Calculated properties

DFT (r2SCAN) predicts that tetragonal RaBr<sub>2</sub>F<sub>8</sub> in I-4 has a bromine 4p occupation number per atom of 3.3, an occupied Br 4p band centre relative to the VBM of -3.82 eV, a fluorine 2p occupation number per atom of 5.5 and an occupied F 2p band centre relative to the VBM of -3.01 eV.

DFT (r2SCAN) predicts that γ-UO<sub>3</sub> in I4<sub>1</sub>/amd has a uranium 6d occupation number per atom of 1.6, an occupied U 6d band centre relative to the VBM of -3.15 eV, a uranium 5f occupation number per atom of 2.5, an occupied U 5f band centre relative to the VBM of -1.73 eV, an oxygen 2p occupation number per atom of 4.4 and an occupied O 2p band centre relative to the VBM of -2.21 eV.

DFT (r2SCAN) predicts that tetragonal Al<sub>2</sub>Ga<sub>2</sub>Ce in I4/mmm has a gallium 4p occupation number per atom of 2.3, an occupied Ga 4p band centre relative to E<sub>F</sub> of -3.38 eV, an aluminum 3p occupation number per atom of 1.9 and an occupied Al 3p band centre relative to E<sub>F</sub> of -4.12 eV.

r²SCAN+rVV10 predicts that monoclinic PaBiBa<sub>2</sub>S<sub>6</sub> in C2/m has a protactinium 5f occupation number per atom of 1.7, an occupied Pa 5f band centre relative to the VBM of -1.11 eV, a sulfur 3p occupation number per atom of 4.8 and an occupied S 3p band centre relative to the VBM of -1.62 eV.

DFT (r2SCAN) predicts that monoclinic Au<sub>2</sub>PdBa<sub>8</sub> in C2/m has a barium 5p occupation number per atom of 6.0, an occupied Ba 5p band centre relative to E<sub>F</sub> of -14.52 eV, a palladium 4d occupation number per atom of 9.7, an occupied Pd 4d band centre relative to E<sub>F</sub> of -2.66 eV, a gold 5d occupation number per atom of 9.8 and an occupied Au 5d band centre relative to E<sub>F</sub> of -4.54 eV.

DFT (r2SCAN) gives hexagonal TlPdSm in P-62m a samarium 5d occupation number per atom of 2.1, an occupied Sm 5d band centre relative to E<sub>F</sub> of -2.24 eV, a palladium 4d occupation number per atom of 9.3, an occupied Pd 4d band centre relative to E<sub>F</sub> of -3.16 eV, a thallium 6s occupation number per atom of 1.3 and an occupied Tl 6s band centre relative to E<sub>F</sub> of -6.94 eV.

DFT (r2SCAN) predicts that tetragonal GaZn<sub>3</sub>Sr<sub>2</sub>Ge<sub>4</sub> in P-4m2 has a germanium 4s occupation number per atom of 1.6, an occupied Ge 4s band centre relative to E<sub>F</sub> of -8.64 eV, a germanium 4p occupation number per atom of 3.6 and an occupied Ge 4p band centre relative to E<sub>F</sub> of -3.05 eV.

DFT (r2SCAN) predicts that tetragonal TiZrHf<sub>2</sub>N in P4/mmm has a nitrogen 2p occupation number per atom of 4.1 and an occupied N 2p band centre relative to E<sub>F</sub> of -4.92 eV.

DFT (r2SCAN) gives Ba3GeO5 in P-43m a barium 5p occupation number per atom of 5.9, an occupied Ba 5p band centre relative to the VBM of -11.51 eV, a germanium 4s occupation number per atom of 0.5, an occupied Ge 4s band centre relative to the VBM of -6.94 eV, a germanium 4p occupation number per atom of 1.0 and an occupied Ge 4p band centre relative to the VBM of -4.23 eV.

DFT (r2SCAN) gives monoclinic Zn<sub>4</sub>Pt<sub>2</sub>Ba<sub>3</sub> in C2/m a barium 5p occupation number per atom of 6.0, an occupied Ba 5p band centre relative to E<sub>F</sub> of -13.85 eV, a platinum 5d occupation number per atom of 9.5, an occupied Pt 5d band centre relative to E<sub>F</sub> of -2.88 eV, a zinc 3d occupation number per atom of 10 and an occupied Zn 3d band centre relative to E<sub>F</sub> of -7.48 eV.

DFT (r2SCAN) predicts that Hf2Pt2SnGe in Pm has a tin 5p occupation number per atom of 3.1, an occupied Sn 5p band centre relative to the VBM of -3.02 eV, a germanium 4s occupation number per atom of 1.4, an occupied Ge 4s band centre relative to the VBM of -8.79 eV, a germanium 4p occupation number per atom of 3.1 and an occupied Ge 4p band centre relative to the VBM of -3.03 eV.

DFT (r2SCAN) gives Y2In2Ga in C2/m an yttrium 4d occupation number per atom of 2.0, an occupied Y 4d band centre relative to E<sub>F</sub> of -1.69 eV, an indium 5s occupation number per atom of 1.1, an occupied In 5s band centre relative to E<sub>F</sub> of -5.80 eV, an indium 5p occupation number per atom of 2.2 and an occupied In 5p band centre relative to E<sub>F</sub> of -2.42 eV.

DFT (r2SCAN) predicts that monoclinic In<sub>3</sub>PdLa<sub>6</sub> in P2<sub>1</sub>/m has an indium 5s occupation number per atom of 1.2, an occupied In 5s band centre relative to E<sub>F</sub> of -5.36 eV, an indium 5p occupation number per atom of 2.0 and an occupied In 5p band centre relative to E<sub>F</sub> of -1.44 eV.

DFT (r2SCAN) gives cubic NiMoHf<sub>2</sub> in Fm-3m a hafnium 5d occupation number per atom of 3.0, an occupied Hf 5d band centre relative to E<sub>F</sub> of -2.16 eV, a molybdenum 4d occupation number per atom of 5.6, an occupied Mo 4d band centre relative to E<sub>F</sub> of -1.56 eV, a nickel 3d occupation number per atom of 8.8 and an occupied Ni 3d band centre relative to E<sub>F</sub> of -2.21 eV.

r²SCAN+rVV10 predicts that tetragonal Ag<sub>4</sub>IBrCl<sub>2</sub> in I-4 has a silver 4d occupation number per atom of 9.9, an occupied Ag 4d band centre relative to the VBM of -2.46 eV, an iodine 5p occupation number per atom of 5.4, an occupied I 5p band centre relative to the VBM of -2.38 eV, a bromine 4p occupation number per atom of 5.6 and an occupied Br 4p band centre relative to the VBM of -2.96 eV.

r²SCAN+rVV10 predicts that triclinic AuSe<sub>4</sub>S<sub>2</sub>Cl<sub>2</sub> in P-1 has a gold 5d occupation number per atom of 9.4, an occupied Au 5d band centre relative to the VBM of -4.12 eV, a selenium 4p occupation number per atom of 3.9, an occupied Se 4p band centre relative to the VBM of -3.97 eV, a sulfur 3p occupation number per atom of 4.1 and an occupied S 3p band centre relative to the VBM of -3.74 eV.